Formula & Symmetry & Case & Theory & Result \\
\hline
CrBi4Te7 & C2/m, no. 12 & ε_biax = +1.6% in the (010) plane & PBEsol+DMFT & maximum dynamically screened moment of a d shell in the paramagnetic state 4.018 μB; largest instantaneous d-shell magnetic moment 4.140 μB \\
V3Rh3Co2 & Immm, no. 71 & at 8 GPa & PBEsol+DMFT & maximum dynamically screened moment of a d shell in the paramagnetic state 0.602 μB; largest instantaneous d-shell magnetic moment 1.924 μB; mass enhancement m*/m 1.452 \\
YNi2Ga & P63/mmc, no. 194 & - & PBEsol+DMFT & maximum dynamically screened moment of a d shell in the paramagnetic state 0.028 μB; largest instantaneous d-shell magnetic moment 0.990 μB; mass enhancement m*/m 1.169 \\
Ba3Sc2Cr2As2O5 & I4/mmm, no. 139 & - & PBEsol+DMFT & maximum dynamically screened moment of a d shell in the paramagnetic state 3.545 μB; largest instantaneous d-shell magnetic moment 3.805 μB \\